1. In5GaP2As4 (P4mm), under 1.5 GPa pressure: r²SCAN atomic volume 21.3 Å³ per atom
2. MnCo3 (P63/mmc), ε_biax = -1% in the (0001) plane: r²SCAN (remark: doubtful) strain energy 3.436 meV/atom, mean biaxial stress (tension positive) -4.189 GPa
3. AuCuFe2O4 (P-6m2), ε_biax = +2.4% in the (0001) plane: r²SCAN (remark: doubtful) strain energy 9.222 meV/atom
4. ordered HfSe1.75Te0.25 (P3m1), ε_biax = -4.5% in the (0001) plane: r2SCAN+D3(BJ) out-of-plane strain normal to (0001) 1.926 %
5. AgIn4AlSe8 (P-42m): GGA-PBEsol theoretical band-gap energy 0.36 eV
6. InAl5As3P3 (P3m1), under 6 GPa pressure: HSE theoretical band-gap energy 1.03 eV
7. CsFeO6I (P312), at 5 GPa: SCAN largest local spin magnetic moment μ_spin 1.647 Bohr magnetons
8. Cr6PdGa (Pm-3): r²SCAN atomic volume 12.0 Å³ per atom
9. Sc2Ag (I4/mmm), using the Sc2Zn cell parameters: r²SCAN average nearest-neighbour interatomic distance 2.916 Å, average nearest-neighbor distance at the 8-coordinate Ag site 2.916 Å
10. ordered Mg0.4Zn0.6S0.8Te0.2 (R3m): PET-OMAD-S (machine-learned potential) atomic volume 22.2 Å³ per atom
11. Cu6MgGe (P4/mmm): r2SCAN+rVV10 theoretical band-gap energy 0.00 eV
12. CoNiCl6 (P-31m), +3% [0001] uniaxial strain: rev-vdW-DF2+SOC net magnetic moment μ 0.13 μB/atom
13. In3GaP4 (I-42m): r²SCAN bulk modulus B0 72 GPa
14. Cu3BiSe4 (C2/m): GGA-PBEsol mean first-shell distance ⟨R⟩ for the Cu site 2.518 Å
15. TaPtSi (Pnma): GAM near-Fermi-level density of states (DOS, window half-width ≈ 0.4 eV) 0.543 states/eV per atom
16. GeH3BCl5NSi (P21/m), under 1 GPa pressure: r2SCAN+D3(BJ) atomic volume 18.2 Å³ per atom